{"compound": "zinc-blende GaSb", "space_group": "F-43m", "system": "H-Be pair (H_{i}–Be_{Ga}), trigonal C_3v center, charge q = 0", "method": "DFT-r2SCAN", "bond length Be-H (at the defect, 64-site cell, one k-point) [Å]": 1.575, "net spin moment [μB]": 0}